Calculated properties

Crystal & Space group & Theory & E_coh with spin-orbit coupling [eV per atom] \\
\hline
WZnO4 & #15 & r²SCAN+rVV10 & 5.63 \\
PtS2Cl2 & #12 & r²SCAN+rVV10 & 3.37 \\
CuPt2S4 & P2/m & r2SCAN & 4.14 \\
Hf2ON2 & #139 & r2SCAN & 7.31 \\